Simulation summary

We ran LDA on Si2TeS3 [Cm, No. 8] (remark: doubtful: the cell and its end members may not have kept one structure) and found that its energy relative to the composition-weighted average of SiS2 and SiTe2 in their Ibam forms is 28.12 meV atom⁻¹.
When Si2Te3S [Cm] is calculated with r²SCAN+D4 (remark: doubtful: the cell and its end members may not have kept one structure), the energy relative to the composition-weighted average of SiS2 and SiTe2 in their Ibam forms is 25.33 meV atom⁻¹.
We ran r²SCAN+D3(BJ) on SiTeS [Ima2, No. 46] (remark: doubtful: the cell and its end members may not have kept one structure) and found that its energy relative to the composition-weighted average of SiS2 and SiTe2 in their Ibam forms is 32.82 meV atom⁻¹.